DFT results

Crystal  Symmetry  Case  Method  Result
TiHf2S6  P-3m1  +1% biaxial strain in the (0001) plane  MACE-MPA-0+D3(BJ) (machine-learned potential)  lowest zone-centre optic mode frequency (negative when imaginary) -31.10 cm-1
Al5Cu  P-3m1  -  PBEsol  lowest zone-centre optic mode frequency (negative when imaginary) 78.19 cm-1
Sc2Ba2O5  P4/mmm  at 3 GPa  CHGNet 0.3.0 (machine-learned potential)  lowest zone-centre optic mode frequency (negative when imaginary) 76.93 cm-1
Al2GaZr  I4/mmm  at 15 GPa  rVV10  lowest zone-centre optic mode frequency (negative when imaginary) 93.51 cm-1
SrCdAsI  R-3m  -1% biaxial strain in the (0001) plane  r²SCAN+D3(BJ)  lowest zone-centre optic mode frequency (negative when imaginary) 29.10 cm-1
SnGdO  P4/nmm  -  PBEsol  lowest zone-centre optic mode frequency (negative when imaginary) 47.57 cm-1
TiAgCl6  P-1  -  SevenNet-l3i5 (machine-learned potential)  lowest zone-centre optic mode frequency (negative when imaginary) 34.12 cm-1
chlorine monofluoride  P2_1/c  at 3 GPa  r²SCAN+D3(BJ)  lowest zone-centre optic mode frequency (negative when imaginary) 78.97 cm-1
CaLi2OTe  P4/mmm  -  PBEsol  lowest zone-centre optic mode frequency (negative when imaginary) 92.57 cm-1; average ε∞ 5.974; n_avg (long-wavelength limit, mean over directions) 2.444
SbGa2Al2N5  R3m  -  PBEsol  lowest zone-centre optic mode frequency (negative when imaginary) 27.02 cm-1
Ga2MgSiN4  I-42m  at 6 GPa  PBEsol  lowest zone-centre optic mode frequency (negative when imaginary) 208.6 cm-1; average ε∞ 5.100; n_avg (long-wavelength limit, mean over directions) 2.258; extraordinary minus ordinary refractive index 0.022
wurtzite beryllium telluride  P6_3mc  -  r²SCAN  lowest zone-centre optic mode frequency (negative when imaginary) 69.94 cm-1; mean κ_lat (T = 300 K) 62.33 W/mK; lattice thermal conductivity perpendicular to the c axis at 300 K 62.51 W/mK; c-axis phonon thermal conductivity κph at T = 300 K 61.99 W/mK; orientation-averaged phonon thermal conductivity at 300 K for isotopically pure material 125.5 W/mK